DFT results

Pd2Pt6Cu in P-6m2 by r2SCAN => optical absorption per unit volume of a small spherical particle in water between 400 and 700 nm 13 μm²/μm³, optical absorption per unit volume of a small spherical particle in water between 700 and 1350 nm 2.3 μm²/μm³
cubic V2SiO4 in Fd-3m by r2SCAN+U => net spin moment 0.00 μB per atom
orthorhombic barium tin telluride BaSn2Te3 in Pmc2_1 by r2SCAN+rVV10 => electric field gradient Vzz at Ba 4.68 ×10²¹ V/m², asymmetry parameter of the electric field gradient at Ba 0.34, abs(CQ) for Ba 26.7 MHz, highest nuclear quadrupole resonance frequency of barium 13.6 MHz
tetragonal Sc-Pd-Pt compound Sc4Pd4Pt5 in I4/m by r2SCAN => DOS at EF with SOC 0.39 per eV per atom
Ca4H6O in P42/nmc by r2SCAN shifted to the HSE06 gap => refractive index perpendicular to the c axis at 589 nm 1.87, real part of the refractive index for E ∥ c at 589 nm 1.85
tetragonal Mo-Pd-Pt compound MoPd4Pt5 in P4/mmm by r2SCAN => L* value 88, CIELAB red-green coordinate a* 0.00, CIELAB b* 3, chroma C* 3
triclinic PZT 75/25 in P1 by r2SCAN => effective electron mass at 13° to the a* axis 1.2 m_0, electron effective mass at 12° from the b axis 3.0 m_0, effective electron mass at 7° to the ab-plane normal 9.8 m_0
TaMnCo in Imma by r2SCAN => real part of the dielectric constant at a wavelength of 633 nm 1.3, imaginary part of the dielectric function at 633 nm 34
C9H10N6O9Zn in P-1 by r2SCAN+rVV10 => atomic volume 9.8 Å³/atom
monoclinic thallium manganese technetium oxide TlMnTc2O8 in C2/m by r2SCAN => modulus of the Mn atomic spin moment with SO coupling 3.84 μB, net spin magnetic moment including spin–orbit interaction 4.00 μB per formula unit
orthorhombic cesium thallium tin chloride CsTl2Sn2Cl7 in Imm2 by HSE06 => calculated bandgap 2.79 eV
Ca2Au3Al4Si2 in Cmmm by r2SCAN => resistivity–mean free path product along the worst axis 29.1 ×10⁻¹⁶ Ω m²
3C-silicon carbide by GW (G0W0 from r2SCAN) => calculated minimum direct band gap 6.01 eV, renormalisation factor Z at the valence-band maximum 0.80, renormalisation factor Z at the conduction-band minimum 0.83 [measured: smallest direct gap = 6.0 eV (cubic, 300 K)]
hexagonal scandium palladium germanide ScPdGe in P-6m2 by r2SCAN => interband imaginary permittivity ε″ at 3 eV 12, interband imaginary permittivity ε″ at 5 eV 12
hexagonal scandium ruthenium silicide Sc2Ru3Si in P6_3/mmc by r2SCAN => electric field gradient Vzz at Sc -0.25 ×10²¹ V/m², asymmetry parameter of the electric field gradient at Sc 0.00, abs(CQ) for Sc 1.33 MHz, highest nuclear quadrupole resonance frequency of scandium 0.285 MHz, electric field gradient Vzz at Ru -9.24 ×10²¹ V/m², asymmetry parameter of the electric field gradient at Ru 0.66
monoclinic Th2Te3O11 in P2_1/c by r2SCAN shifted to the HSE06 gap => n(589 nm) at 11° from c 2.12, refractive index for 589 nm light polarised parallel to the b-axis 2.14, principal refractive index at 589 nm (30° from a) 2.19